Computed values

Task: estimate the r2SCAN+rVV10 result for a surface Cu atom (bonded to 9 Cu, and to O of the adsorbate; 0.1 Å above the adsorbate-free surface's top heavy atom) beside intact adsorbed SiPh(OMe)3 on adsorbate-free Cu (111) facet (adsorbate coverage of 0.67 per nm²).
Answer: minimum bond distance r_min(Cu–Cu) 2.52 Å, d_max(Cu–Cu) 2.57 Å and Cu–O(ads) bond length 2.33 Å